r²SCAN+rVV10 gives Si₂H₂Cl₄ (space group P2₁/c) an a-axis length of 6.991 Å, a lattice parameter b of 6.465 Å, a c of 8.305 Å, a D_calc of 1.837 g/cm³, a mean nearest-neighbour distance of 1.763 Å and a β (conventional cell) of 105.6 deg.
PBEsol gives BiSn₂SbSe₂S₃ (space group Cm) an a-axis length of 12.81 Å, a lattice parameter b of 5.741 Å, a c of 9.048 Å, a D_calc of 5.787 g/cm³, a mean nearest-neighbour distance of 2.701 Å and a β (conventional cell) of 134.8 deg.